Computed values

Q: What does PBEsol give for a neutral Cu monovacancy (V$_\text{Cu}$) (next to 6 Cu and 8 Ti) in tetragonal Ti$_4$MoCu$_3$ (P4/mmm, #123) (supercell of 32 atoms)?
A: The density of states within about 0.4 eV of the Fermi level is 1.122 states/eV per atom, the spin polarisation near the Fermi level is 3.29 % and the largest spin moment on one atom is 0.564 μB.